| Crystal | Symmetry | Theory | Spread of the onset of absorption between polarisations [eV] | Electronic permittivity by independent particles | Limiting solar efficiency of a film 500 nm thick [%] | Absorption coefficient at 589 nm [per μm] |
|---|---|---|---|---|---|---|
| CdCu2SiTe2Se2 | Fmm2 | r2SCAN with independent particles and HSE06's gap | 0.12 | 8.74 | 29.5 | 7.37 |